DFT results

a-InZnO (In:Zn = 1:1), In atom (bonded to 6 O; 3.88 Å from the defect) at an O vacancy with one H 4.1 Å away (charge -1; as H on metal; the missing O was bonded to 2 In and 2 Zn; the metals nearest to the vacant site are Zn at 1.6 Å, In at 1.8 Å, In at 2.5 Å, In at 3.1 Å and Zn at 3.3 Å) by LAK on r2SCAN geometries (remark: such values missed their lab check, which had only other elements; a learned potential made the glass; metals trap two of the electrons, and in HSE06 such forms are almost never as stable as charge +1) -> C_Q(¹¹⁵In) 157 MHz
amorphous mixed oxide of indium, gallium and zinc in the atomic proportions 2:3:1, In atom (bonded to 5 O at 2.06 to 2.19 Å), defect-free, quenched sample 3 by HSE06 on r2SCAN geometries (remark: such values missed their lab check, which had only other elements; a learned potential made the glass) -> C_Q(¹¹⁵In) -210 MHz
a-InGaO (In:Ga = 2:1), In atom (neighbours O at 2.09, 2.15, 2.16, 2.23 and 2.27 Å; nearest metal Ga at 3.12 Å; 3.55 Å from the defect) at an O vacancy (charge +2; the missing O was bonded to 2 In and 1 Ga; nearest metals Ga at 2.0 Å, In at 2.2 Å, In at 2.6 Å, In at 3.0 Å and Ga at 3.4 Å) by LAK on r2SCAN geometries (remark: such values missed their lab check, which had only other elements; a learned potential made the glass) -> C_Q(¹¹⁵In) -222 MHz, EFG tensor asymmetry 0.66
a-InZnO (In:Zn = 1:2), In atom (bonded to 6 O at 2.10 to 2.31 Å), defect-free, quenched sample 5 by HSE06 on r2SCAN geometries (remark: such values missed their lab check, which had only other elements; a learned potential made the glass) -> C_Q(¹¹⁵In) -180 MHz
amorphous mixed oxide of indium, gallium and zinc in the atomic proportions 4:1:1, In atom (bonded to 5 O; 3.78 Å from the defect) at interstitial H (charge -1; as H on metal; nearest metals Ga at 1.6 Å, In at 2.0 Å, In at 3.1 Å, In at 3.3 Å and In at 3.4 Å) by r2SCAN (remark: such values missed their lab check, which had only other elements; a learned potential made the glass; usually not the lowest form at this charge; includes a lasting rearrangement of the glass) -> C_Q(¹¹⁵In) -173 MHz, EFG tensor asymmetry 0.75
a-InGaZnO₄ model prepared by cooling at 3 K/ps, In atom (bonded to 5 O; 2.86 Å from the defect) at an O vacancy holding one H (charge -1; as H on metal; the missing O was bonded to 2 In and 2 Zn; nearest metals In at 1.7 Å, Zn at 1.9 Å, In at 2.1 Å, Zn at 2.4 Å and Ga at 3.4 Å) by HSE06 on r2SCAN geometries (remark: such values missed their lab check, which had only other elements; a learned potential made the glass; it may ionize in a larger cell; metals trap two of the electrons, and in HSE06 such forms are almost never as stable as charge +1) -> C_Q(¹¹⁵In) -315 MHz
amorphous In-Ga-Zn oxide (In:Ga:Zn = 1:3:6), In atom (with a share of the trapped electrons; neighbours O at 2.16, 2.19, 2.24 and 2.27 Å; nearest metal In at 2.84 Å; 2.75 Å from the defect) at interstitial H (charge -1; as a hydroxyl; nearest metals Zn at 2.5 Å, Zn at 2.6 Å, In at 2.7 Å, In at 2.8 Å and In at 3.1 Å) by LAK on r2SCAN geometries (remark: such values missed their lab check, which had only other elements; a learned potential made the glass; metals trap two of the electrons, and in HSE06 such forms are almost never as stable as charge +1) -> C_Q(¹¹⁵In) 325 MHz, EFG tensor asymmetry 0.86
In₂O₃ in the amorphous phase, In atom (bonded to 6 O at 2.08 to 2.33 Å), defect-free, quenched sample 6 by HSE06 on r2SCAN geometries (remark: such values missed their lab check, which had only other elements; a learned potential made the glass) -> C_Q(¹¹⁵In) -209 MHz
a-InGaO (In:Ga = 1:5), In atom (bonded to 6 O; 3.82 Å from the defect) at an O vacancy holding one H (charge -1; as H on metal; the missing O was bonded to 1 In and 2 Ga; nearest metals Ga at 1.7 Å, In at 1.9 Å, Ga at 2.1 Å, Ga at 3.1 Å and Ga at 3.6 Å) by LAK on r2SCAN geometries (remark: such values missed their lab check, which had only other elements; a learned potential made the glass; metals trap two of the electrons, and in HSE06 such forms are almost never as stable as charge +1; the sign means little, as η is near 1) -> C_Q(¹¹⁵In) -187 MHz
a-InGaO (In:Ga = 1:2), In atom (bonded to 5 O at 2.10 to 2.21 Å), defect-free, quenched sample 8 by HSE06 on r2SCAN geometries (remark: such values missed their lab check, which had only other elements; a learned potential made the glass) -> C_Q(¹¹⁵In) -203 MHz
amorphous mixed oxide of indium, gallium and zinc in the atomic proportions 2:1:1, In atom (bonded to 5 O at 2.07 to 2.25 Å), defect-free, quenched sample 8 by HSE06 on r2SCAN geometries (remark: such values missed their lab check, which had only other elements; a learned potential made the glass) -> C_Q(¹¹⁵In) 134 MHz
a-InZnO (In:Zn = 2:1), In atom (bonded to 6 O at 2.10 to 2.64 Å), defect-free, quenched sample 4 by HSE06 on r2SCAN geometries (remark: such values missed their lab check, which had only other elements; a learned potential made the glass) -> C_Q(¹¹⁵In) 145 MHz
a-InGaO (In:Ga = 3:1), In atom (bonded to 5 O and 2 H; to 6 O without the defect; 2.31 Å from the defect) at an O vacancy holding two H (charge 0; as two H on metals; the missing O was bonded to 2 In and 2 Ga; nearest metals Ga at 1.8 Å, In at 2.3 Å, Ga at 2.5 Å, In at 2.6 Å and Ga at 3.5 Å) by HSE06 on r2SCAN geometries (remark: such values missed their lab check, which had only other elements; a learned potential made the glass) -> C_Q(¹¹⁵In) -237 MHz
amorphous mixed oxide of indium, gallium and zinc in the atomic proportions 5:1:3, In atom (bonded to 6 O; 3.95 Å from the defect) at an O vacancy holding one H (charge +1; as H on metal; the missing O was bonded to 2 In and 2 Zn; nearest metals Zn at 1.8 Å, In at 2.2 Å, In at 2.2 Å, Zn at 2.9 Å and Zn at 3.5 Å) by r2SCAN (remark: such values missed their lab check, which had only other elements; a learned potential made the glass) -> C_Q(¹¹⁵In) -137 MHz, EFG tensor asymmetry 0.76
amorphous mixed oxide of indium, gallium and zinc in the atomic proportions 1:2:1, In atom (bonded to 6 O at 2.05 to 2.38 Å), defect-free, quenched sample 8 by HSE06 on r2SCAN geometries (remark: such values missed their lab check, which had only other elements; a learned potential made the glass; the sign means little, as η is near 1) -> C_Q(¹¹⁵In) 203 MHz
amorphous mixed oxide of indium, gallium and zinc in the atomic proportions 3:2:1, In atom (with a share of the trapped electrons; neighbours O at 2.15, 2.24 and 2.32 Å; nearest metal Ga at 2.67 Å; 4.01 Å from the defect) at interstitial H (charge -1; as a hydroxyl; nearest metals Ga at 2.4 Å, In at 2.7 Å, Ga at 2.8 Å, Ga at 3.0 Å and Ga at 3.0 Å) by LAK on r2SCAN geometries (remark: such values missed their lab check, which had only other elements; a learned potential made the glass; metals trap two of the electrons, and in HSE06 such forms are almost never as stable as charge +1) -> C_Q(¹¹⁵In) -434 MHz, EFG tensor asymmetry 0.46